{"formula": "trigonal Cd₂Zn₄SeTe₅", "sg": "#156", "case": "neutral native Te interstitial, 36-atom cell, from the pure elements", "xc": "PBEsol+D3(BJ)", "remark": "doubtful: it includes the strain energy of another functional's geometry", "E_form [eV]": 1.68}
{"formula": "tetragonal YHfNi", "sg": "#129", "case": "neutral missing Ni atom, 24-atom cell, from the pure elements", "xc": "DFT (PBEsol)", "E_form [eV]": 2.16}
{"formula": "monoclinic Ga₆NPAs₄", "sg": "#8", "case": "neutral missing As atom (site 2 of 4), 36-atom cell, from the pure elements", "xc": "PET-MAD-S 1.6 (machine-learned potential)", "E_form [eV]": 2.57}
{"formula": "tetragonal BaIr₂GaSn", "sg": "#129", "case": "neutral Ir-on-Sn antisite defect, 30-atom cell, from the pure elements", "xc": "HSE06 hybrid DFT", "remark": "doubtful: it includes the strain energy of another functional's geometry", "E_form [eV]": 1.94}
{"formula": "cubic ZrRhZnIn", "sg": "#216", "case": "neutral missing Zn atom, 32-atom cell, from the pure elements", "xc": "r2SCAN+SOC", "E_form [eV]": 0.28}
{"formula": "tetragonal Sr₂Pd₃AuGa₄", "sg": "#115", "case": "neutral native Au interstitial, 30-atom cell, from the pure elements", "xc": "r2SCAN+rVV10", "remark": "doubtful: it includes the strain energy of another functional's geometry", "E_form [eV]": 0.67}
{"formula": "Ru2NiCuAl2", "sg": "P4mm", "case": "neutral Ni vacancy, 24-atom cell, from the pure elements", "xc": "DFT (PBEsol)", "E_form [eV]": 1.30}
{"formula": "half-Heusler NbIrGe", "case": "neutral Ir-on-Ge antisite defect, 48-atom cell, from the pure elements", "xc": "DFT (PBEsol)", "E_form [eV]": 3.76}
{"formula": "monoclinic SnGe₁₁", "sg": "#6", "case": "neutral missing Ge atom (site 9 of 11), 24-atom cell, Sn-rich", "xc": "DFT (PBEsol)", "E_form [eV]": 1.83}
{"formula": "Ti2VMo5N4", "sg": "Pmm2", "case": "neutral N vacancy (next to 5 Mo and 1 V), 24-atom cell, from the pure elements", "xc": "OFR2", "remark": "doubtful: it includes the strain energy of another functional's geometry", "E_form [eV]": 1.61}
{"formula": "monoclinic CsGaSe₂", "sg": "#15", "case": "neutral missing Cs atom, 32-atom cell, from the pure elements", "xc": "mBEEF", "remark": "doubtful: it includes the strain energy of another functional's geometry", "E_form [eV]": 3.99}
{"formula": "CdAl2SnO6", "sg": "R3", "case": "neutral Cd vacancy, 40-atom cell, from the pure elements", "xc": "DFT (PBEsol)", "E_form [eV]": 5.28}
{"formula": "tetragonal FeCoAl₂", "sg": "#123", "case": "neutral Co-on-Al antisite defect, under +2.25% of biaxial strain in the (001) plane, 32-atom cell, from the pure elements", "xc": "DFT (PBEsol)", "E_form [eV]": 1.47}
{"formula": "monoclinic Sc₂Ga₂GeO₈", "sg": "#12", "case": "neutral Ge-on-Ga antisite defect, 26-atom cell, from the pure elements", "xc": "r2SCAN meta-GGA", "E_form [eV]": 2.92}
{"formula": "hexagonal MnAl₅", "sg": "#189", "case": "neutral O at an interstitial site, 36-atom cell, Mn-rich", "xc": "BEEF-vdW", "remark": "doubtful: it includes the strain energy of another functional's geometry", "E_form [eV]": -2.02}
{"formula": "rhombohedral PtPd₃In₄", "sg": "#166", "case": "neutral Pd-on-In antisite defect (next to 7 Pd and 1 Pt), 32-atom cell, from the pure elements", "xc": "PET-MAD-S 1.6 (machine-learned potential)", "E_form [eV]": 0.13}
{"formula": "cubic PbTe₂", "sg": "#205", "case": "neutral Pb-on-Te antisite defect, 24-atom cell, Pb-rich", "xc": "r2SCAN meta-GGA", "E_form [eV]": 0.46}
{"formula": "triclinic Cd₆SeTe₅", "sg": "#1", "case": "neutral O at an interstitial site, 24-atom cell, from the pure elements", "xc": "rev-vdW-DF2", "remark": "doubtful: it includes the strain energy of another functional's geometry", "E_form [eV]": -0.33}
{"formula": "Zr3S4Se2", "sg": "P-3m1", "case": "neutral S vacancy (site 1 of 2), 36-atom cell, from the pure elements", "xc": "DFT-LDA", "remark": "doubtful: it includes the strain energy of another functional's geometry", "E_form [eV]": 4.12}
{"formula": "hexagonal titanium ditelluride", "sg": "#186", "case": "neutral H at an interstitial site, 24-atom cell, Te-rich", "xc": "optPBE-vdW", "E_form [eV]": 0.89}
{"formula": "Zr12In3Ga", "sg": "P4/mmm", "case": "neutral Zr vacancy (site 2 of 5), 32-atom cell, from the pure elements", "xc": "HSE06 hybrid DFT", "remark": "doubtful: it includes the strain energy of another functional's geometry", "E_form [eV]": 1.48}
{"formula": "Fr2HgF6", "sg": "Fm-3m", "case": "neutral Fr vacancy, 36-atom cell, from the pure elements", "xc": "r2SCAN meta-GGA", "remark": "doubtful", "E_form [eV]": 6.48}
{"formula": "tetragonal ordered Zr₀.₅Ti₀.₅SiSe", "sg": "#99", "case": "neutral missing Ti atom, 48-atom cell, from the pure elements", "xc": "DFT (PBEsol)", "remark": "doubtful", "E_form [eV]": 3.74}
{"formula": "monoclinic HfSbTe", "sg": "#12", "case": "neutral missing Hf atom, 30-atom cell, from the pure elements", "xc": "r2SCAN meta-GGA", "E_form [eV]": 3.65}